1. K$_{3}$Cr$_{4}$F$_{12}$ (#38): r2SCAN+U average volume per atom 14.3 A^3/atom
2. UPd2Ga3 (P6/mmm): r2SCAN (remark: the magnetic order is undecided) maximum atomic magnetic moment μ$_{max}$ 2.46 μB, saturation magnetisation μ_0M_s 0.00 T, spin polarization ratio at the Fermi energy (absolute value) 0.0 %; vs measured: UPd2Ga3 (BaB2Pt3 type, P63/mmc): ordered moment 0.5 μB (for U, neutron diffraction)